Computed values

- Al at the Au Σ11 (113) symmetric tilt GB with [1$\bar{1}$0] tilt axis (fcc), solute swapped for an Au atom 1.4 Å from the plane of the boundary, one per 0.71 nm² of boundary area: r2SCAN (remark: this method missed its lab check) dopant or impurity segregation energy, bulk Au substitutional site as zero (negative if trapped) -0.12 eV